DFT results

Hf₅Te in C2/m, #12 / SOGGA / cell volume per atom 21.3 Å³ per atom
HfZr₃Se₆Te₂ in P3m1, #156 / rVV10 / B0 33 GPa
KTlS₃ in Cmc2₁, #36, [001]–[010] shear strain: +2.25% / DSH / computed electronic band gap 2.31 eV
rutile GeO₂, [001]–[100] shear strain: +1.8% / MACE-MPA-0 (machine-learned potential) / elastic strain energy 1.363 meV per atom / σ_shear 2.489 GPa
RbSrCO3F in P-6m2, +2% biaxial strain in the (10-10) plane / r2SCAN / computed electronic band gap 4.67 eV
AlO in Imm2, #44, using the GaO cell parameters / DD-r2SCANH / computed electronic band gap 4.16 eV
La₂Co₄SbAs₃ in Amm2, #38 / HSE06 (remark: doubtful: the cell isn't fully relaxed) / cell volume per atom 19.5 Å³ per atom
Fr₄AuBr₃ in Cmmm, #65 / PET-MAD-S 1.6 (machine-learned potential) (remark: without LO-TO splitting) / ω_max(Γ) 68 cm^-1
TlGeSbI₆ in P312, #149 / PET-OMat-S (machine-learned potential) / cell volume per atom 45.5 Å³ per atom
In₃SbTe₂ in C2/m, #12 / PBEsol / cell volume per atom 28.5 Å³ per atom
N₃SO₂F in Cc, #9, P = 0.5 GPa / HSE06+D3(BJ) / computed electronic band gap 6.28 eV
diamond cubic Sn, uniaxial strain ∥ [110]: -1% / LDA / density of states within about 0.2 eV of the Fermi energy 0.087 states/eV per atom
Ti₂W₇ in P3̄m1, #164 / r2SCAN / density of states within about 0.2 eV of the Fermi energy 0.724 states/eV per atom
BiGaSO₆ in P312, #149 / r2SCAN+D3(BJ) / static dielectric constant κ 34.7
Ag₃CuCl₄ in I4̄2m, #121, biaxially strained by +3.6% in the (100) plane, cell otherwise fixed / HSE06 / lowest q = 0 optical phonon frequency ν_opt (minus sign if imaginary) 34.02 cm^-1
AgCuIn2Te4 in I-42m, -1% biaxial strain in the (001) plane / PBEsol (remark: without LO-TO splitting) / ω_max(Γ) 180 cm^-1
Al4P3Bi in R3m / r2SCAN / cell volume per atom 23.0 Å³ per atom
MgSeO₄ in Pmn2₁, #31 / r2SCAN / conduction-band effective mass 0.51 m_0
CaZn₂La in Fm3̄m, #225 / PBEsol / E_f -0.27 eV atom⁻¹
MgHgS₂ in R3̄m, #166, (0001) biaxial strain, ε = -0.5% / HSE06 / computed electronic band gap 2.50 eV
KInCl₃ in R3, #146 / r2SCAN / lattice parameter a 7.573 Å / cell length c 19.14 Å / density 2.728 g/cm³ / average nearest-neighbor distance 2.708 Å / shortest center-to-vertex distance in the Cl coordination polyhedron 2.524 Å / longest Cl–neighbour distance in the first coordination sphere 2.566 Å
LiScSTe in P3m1 / LDA+SOC / conduction-band effective mass 1.19 m_0
InTaO₄ in I4₁/a, #88, using the BiTaO₄ cell parameters / PBEsol / ⟨ε∞⟩ 5.444 / directionally averaged long-wavelength refractive index 2.333 / Δn (ne − no) -0.116
In₂Al₂As₃Sb in Cm, #8 / PBEsol / conduction-band effective mass 0.04 m_0
In₂GaAs₃ in P3m1, #156 / HSE06 / computed Eg (direct) 0.365 eV
Cd₂Zn₃Se₃Te₂ in R3m, #160, (112̄0) biaxial strain, ε = -0.5% / r2SCAN / ε⊥ (normal to the (112̄0) plane) 0.431 %
MgGa2Se3Te in P1, -0.75% uniaxial strain along [010] / PBEsol / static dielectric constant κ 10.5
PdAlO2 in R-3m / BEEF-vdW / cell volume per atom 10.8 Å³ per atom
Mn₂Fe₃ in Fmmm, #69 / r2SCAN / magnetization M 1.89 Bohr magnetons per atom
PbGe₄C in P3m1, #156 / HSE06 / E_f 0.54 eV atom⁻¹
Cd₄SeTe₃ in Pm, #6, (001) biaxial strain, ε = -0.5% / bond-order (force field) / elastic strain energy 0.369 meV per atom / average of the two in-plane principal stresses (tension taken as positive) -0.361 GPa
NaInSe₂ in P3̄m1, #164, (0001) biaxial strain, ε = -2% / HSE06 / computed electronic band gap 2.02 eV